Calculated properties

| Formula | Symmetry | System | Functional | Remark | Transverse orbital magnetoresistance Δρ/ρ (averaged over three axes, with field times mean free path at 100 T nm) [%] | Transverse orbital magnetoresistance Δρ/ρ (averaged over three axes, with field times mean free path at 1000 T nm) [%] | Longitudinal orbital magnetoresistance Δρ/ρ (averaged over three axes, with field times mean free path at 100 T nm) [%] | Longitudinal orbital magnetoresistance Δρ/ρ (averaged over three axes, with field times mean free path at 1000 T nm) [%] |
|---|---|---|---|---|---|---|---|---|
| orthorhombic Ni4 Si1 Y1 | Cmmm, No. 65 | r²SCAN geometry, c < a < b setting | r²SCAN + Boltzmann transport with a constant mean free path | not checked against measurements | 1.6 | 45 | 0.91 | 23 |
| MgZn2-type KAu2 | - | geometry optimized at the r²SCAN level | LAK + Boltzmann transport with a constant mean free path | not checked against measurements | 0.77 | 29 | 0.21 | 6.9 |
| orthorhombic Ga2 Mg5 | Ibam, No. 72 | r²SCAN geometry, c < a < b setting | PBEsol + Boltzmann transport with a constant mean free path | not checked against measurements | 4.7 | 77 | 2.5 | 29 |
| monoclinic Nb1 Se3 | P21/m, No. 11 | r2SCAN-relaxed structure, b < a < c | r²SCAN + spin-orbit coupling + Boltzmann transport with a constant mean free path | not checked against measurements; without dispersion, so weakly bound layers or chains may lie too far apart | 2.7 | 160 | 0.93 | 23 |
| cubic Lu1 Tl3 | Pm-3m, No. 221 | geometry optimized at the r²SCAN level | r²SCAN + Boltzmann transport with a constant mean free path | not checked against measurements | 3.1 | 57 | 1.7 | 30 |
| cubic H4 Ti2 Zr1 | Fd-3m, No. 227 | geometry optimized at the r²SCAN level | PBEsol + Boltzmann transport with a constant mean free path | not checked against measurements; its Fermi surface is small, so slight doping could change this greatly | 12 | 270 | 5.1 | 49 |
| LaPt2Ge2 | P21/c | r2SCAN structure, axes b < c < a | r²SCAN + spin-orbit coupling + Boltzmann transport with a constant mean free path | not checked against measurements | 3.7 | 88 | 1.8 | 28 |
| ScCd3 | P63/mmc | r2SCAN structure | LAK + Boltzmann transport with a constant mean free path | not checked against measurements | 1.7 | 57 | 0.57 | 14 |
| La4Si4I3 | C2/m | r2SCAN structure, axes b < c < a | PBEsol + Boltzmann transport with a constant mean free path | not checked against measurements; without dispersion, so weakly bound layers or chains may lie too far apart | 4.3 | 100 | 3.0 | 39 |
| tetragonal Ru1 Sn2 | I4/mcm, No. 140 | geometry optimized at the r²SCAN level | LAK + Boltzmann transport with a constant mean free path | not checked against measurements | 2.2 | 44 | 2.0 | 27 |
| orthorhombic Ge3 Lu1 Ni1 | Cmmm, No. 65 | r²SCAN geometry, c < a < b setting | LAK + Boltzmann transport with a constant mean free path | not checked against measurements | 2.5 | 62 | 0.89 | 16 |
| tetragonal Ca1 Zn11 | I41/amd, No. 141 | geometry optimized at the r²SCAN level | HSE06 + Boltzmann transport with a constant mean free path | not checked against measurements | 3.3 | 58 | 1.7 | 18 |
| Y5Ge3 | P63/mcm | r2SCAN structure | r²SCAN + Boltzmann transport with a constant mean free path | not checked against measurements | 2.0 | 42 | 0.87 | 13 |
| orthorhombic Ir3 Si5 Y2 | Ibam, No. 72 | r²SCAN geometry, c < a < b setting | LAK + Boltzmann transport with a constant mean free path | not checked against measurements | 4.3 | 87 | 2.1 | 28 |
| LaCu2Ge2 | I4/mmm | r2SCAN structure | HSE06 + Boltzmann transport with a constant mean free path | not checked against measurements | 0.86 | 28 | 0.52 | 19 |
| epsilon-Au3In | - | r2SCAN-relaxed structure, a < c < b | LAK + Boltzmann transport with a constant mean free path | not checked against measurements | 2.7 | 51 | 1.4 | 21 |